- Zr3FeF15 (No. 167): r2SCAN+U B/G 1.81, longitudinal speed of sound 6.33 km s⁻¹, shear wave velocity 3.57 km s⁻¹, mean acoustic wave velocity 3.97 km s⁻¹, Debye temp. 516 K, κ_L,min 1.4 W/(m K)